First-principles data

When the LaPa3N4 (110) surface (Cmmm) is calculated with r2SCAN, the E_surf is 1.56 J m-2.
We ran r2SCAN on the NbPt3 (112) surface (I4/mmm) and found that its E_surf is 1.99 J m-2.
When the (101) surface of Mg3(SO4)2(SeO4) (I41/amd) is calculated with r2SCAN, the E_surf is 0.44 J m-2.
When the (11-23) surface of Sc2Fe3Al (P63/mmc) is calculated with r2SCAN, the E_surf is 1.92 J m-2.
We ran r2SCAN+rVV10 on the Tb5Ag2Sb (210) surface (Pna21) (remark: perhaps lowered by a distortion) and found that its E_surf is 1.21 J m-2.
We ran r2SCAN+rVV10 on the AcSi (010) surface (Cmcm) and found that its E_surf is 0.95 J m-2.
When the In14AlSb3As12 (-111) surface (P1) is calculated with r2SCAN, the E_surf is 0.68 J m-2.
We ran r2SCAN on the IrSn2 (111) surface (Fm-3m) and found that its E_surf is 0.82 J m-2.
We ran r2SCAN on the Ti2IrBe (331) surface (Fm-3m) and found that its E_surf is 1.92 J m-2.
When the ZnAl2SiN4 (010) surface (Pc) is calculated with r2SCAN, the E_surf is 1.91 J m-2.
We ran r2SCAN+rVV10 on the (10-1) surface of Ca4PrTb3Al4Te16 (P-1) and found that its E_surf is 0.50 J m-2.
We ran r2SCAN on the YZrRe3Ir (10-12) surface (P63mc) and found that its E_surf is 2.58 J m-2.
We ran r2SCAN on the (01-11) surface of Be6BN4 (P3m1) and found that its E_surf is 1.60 J m-2.
We ran r2SCAN+rVV10 on the Zn3AsTe2 (0001) surface (P-3m1) and found that its E_surf is 0.23 J m-2.
We ran r2SCAN on the BaNb2O3 (010) surface (Cmcm) and found that its E_surf is 0.46 J m-2.
When the Zn6Ga2O9 (2-1-12) surface (P-31m) is calculated with r2SCAN, the E_surf is 0.86 J m-2.
When the Nb4O5 (201) surface (P42/nmc) is calculated with r2SCAN+rVV10, the E_surf is 1.78 J m-2.
We ran r2SCAN on the Co16Si7BP8 (110) surface (P1) (no spin) and found that its E_surf is 2.15 J m-2.
When the Y3InSe6 (110) surface (Cmc21) is calculated with r2SCAN+rVV10, the E_surf is 0.61 J m-2.
We ran r2SCAN on the Zr2Be4H3 (11-21) surface (P6/mmm) and found that its E_surf is 1.96 J m-2.
When the Cs3TiS3 (11-1) surface (C2/m) is calculated with r2SCAN, the E_surf is 0.19 J m-2.
When the Sr2CuPaO6 (112) surface (P21/c) is calculated with r2SCAN, the E_surf is 1.05 J m-2.
When the (0001) surface of Ca2Fe6O11 (R32) is calculated with r2SCAN+U (remark: may be polar), the E_surf is 1.41 J m-2.
When the (211) surface of Ti3ON3 (Pm-3m) is calculated with r2SCAN+rVV10, the E_surf is 0.73 J m-2.
When the ordered Cd0.25Zn0.75O (102) surface (P21) is calculated with r2SCAN, the E_surf is 1.00 J m-2.
When the (102) surface of Ta6NbVP8 (Pmm2) is calculated with PBEsol, the E_surf is 2.65 J m-2.
When the 1T-MoS2 (10-11) surface (P-3m1) is calculated with r2SCAN+D4 (remark: perhaps lowered by a distortion), the E_surf is 0.29 J m-2.
We ran r2SCAN on the RbNaGe2O5 (102) surface (P21/c) (remark: perhaps lowered by a distortion) and found that its E_surf is 0.66 J m-2.
We ran r2SCAN+D4 on the (10-1) surface of BiAsO4 (P21/m) and found that its E_surf is 0.67 J m-2.
We ran r2SCAN+rVV10 on the OsSbSe (010) surface (P21/c) and found that its E_surf is 1.45 J m-2.
When the (109) surface of YNi3P3 (I4/mmm) (no spin) is calculated with PBEsol, the E_surf is 1.17 J m-2.
When the (011) surface of Zn23Cr7HfGeN32 (Cm) (no spin) is calculated with r2SCAN, the E_surf is 1.08 J m-2.